Task: estimate the r2SCAN+U result for juangodoyite C₂CuNa₂O₆.
Answer: density 3.01 g/cm³ and energy above competing phases -28 meV/atom
Experiment gives it a density of 2.984 g/cm³ (juangodoyite, powder, calculated from X-ray cell).

Task: estimate the r²SCAN result for Ge₂LaLi₄ (#136).
Answer: density 3.80 g/cm³, energy above competing phases 35 meV/atom, cohesive energy 3.10 eV/atom and states at Fermi level 0.54 per eV per atom

Q: What does r²SCAN give for Ca₂O₆VW (#14)?
A: The density is 5.92 g/cm³, the energy above competing phases is -12 meV/atom and the cohesive energy is 6.29 eV/atom.

Q: What does r²SCAN give for HfZr7 (P-6m2)?
A: The density is 7.25 g/cm³, the energy above competing phases is 24 meV/atom, the cohesive energy is 5.76 eV/atom and the states at Fermi level is 0.74 per eV per atom.

Task: estimate the r2SCAN+U result for Zn2Ti3O8 (P63mc).
Answer: density 4.70 g/cm³ and energy above competing phases 42 meV/atom
In the lab, ZnTi1.5O4 (alloy, spinel, Fd-3m) shows a density of 4.52 g/cm³ (X-ray density).

Task: estimate the r²SCAN result for CdPtSc₄ (#216).
Answer: density 6.15 g/cm³, energy above competing phases 7 meV/atom, cohesive energy 4.45 eV/atom and states at Fermi level 0.71 per eV per atom

Q: What does r2SCAN+rVV10 give for Nd2GaSe (Cmcm)?
A: The density is 6.91 g/cm³, the energy above competing phases is 8 meV/atom and the states at Fermi level is 0.43 per eV per atom.

Task: estimate the r2SCAN+rVV10 result for Ca₄GaSn₃ (#25).
Answer: density 4.20 g/cm³, energy above competing phases 10 meV/atom, cohesive energy 3.52 eV/atom and states at Fermi level 0.25 per eV per atom